Calculated properties

an isolated pair of neutral S and Se atoms (lowest electronic state found, classical scattering by the repulsive part of the potential, by centre-of-mass energy) was studied in scalar-relativistic ωB97M-V (remark: not checked against measurements), where its momentum transfer cross-section σ_mt at a collision energy of 100 eV equals 3.67 Å², its momentum transfer cross-section σ_mt at a collision energy of 300 eV equals 2.13 Å², its momentum transfer cross-section σ_mt at a collision energy of 1000 eV equals 1.05 Å² and its momentum transfer cross-section σ_mt at a collision energy of 3000 eV equals 0.500 Å².
Within scalar-relativistic r2SCAN, an isolated pair of neutral Si and Ti atoms (lowest electronic state found, classical scattering by the repulsive part of the potential, by centre-of-mass energy) (remark: not checked against measurements) is found to have a momentum transfer cross-section σ_mt at a collision energy of 100 eV of 3.16 Å², a momentum transfer cross-section σ_mt at a collision energy of 300 eV of 1.83 Å², a momentum transfer cross-section σ_mt at a collision energy of 1000 eV of 0.808 Å² and a momentum transfer cross-section σ_mt at a collision energy of 3000 eV of 0.359 Å².
a pair of neutral Tc and Sn atoms in vacuum (CM-frame energies, classical scattering off the repulsive wall of the lowest electronic state found) was studied in scalar-relativistic MP2 (remark: not checked against measurements; less sure, as one determinant describes the pair poorly), where its momentum transfer cross-section σ_mt at a collision energy of 100 eV equals 5.29 Å².
an isolated pair of neutral Ni and Zn atoms (lowest electronic state found, classical scattering by the repulsive part of the potential, by centre-of-mass energy) was studied in scalar-relativistic CCSD(T) (remark: not checked against measurements), where its momentum transfer cross-section σ_mt at a collision energy of 100 eV equals 3.50 Å² and its momentum transfer cross-section σ_mt at a collision energy of 300 eV equals 2.19 Å².